Calculated properties

the gas-phase reaction MoO2Br2 + Si(NH2)4 → MoO(NHSi(NH2)3)(OH)Br2 (second reactant: a molecular model of an amino group; surface modeled: silicon nitride) was studied in transition-state theory with Eckart tunneling on PW6B95-D3(BJ)//ωB97X-D3(BJ) (ωB97X-V for some structures) (remark: not checked against measurements; another of the model's groups binds in the highest saddle, which may lie too low), where its log10(k∞/cm³ molecule⁻¹ s⁻¹) at 100 °C equals -22.8, its log10(k∞/cm³ molecule⁻¹ s⁻¹) at 200 °C equals -21.4, its log10(k∞/cm³ molecule⁻¹ s⁻¹) at 300 °C equals -20.4 and its log10(k∞/cm³ molecule⁻¹ s⁻¹) at 400 °C equals -19.7.
The As(Al) defect in corundum (aluminum(III) oxide) (charge +1, spin 1/2, about C3 symmetry, nucleus: Al with 6 O at 1.83 to 1.98 Å, 3.53 Å from the atom with the most spin, mean of 3 alike) was studied in r2SCAN on HSE06 geometries (remark: this charge is never the stable one), where its ²⁷Al quadrupolar coupling constant equals 2.62 MHz and its Voronoi spin population of the atom equals 0.002 electrons.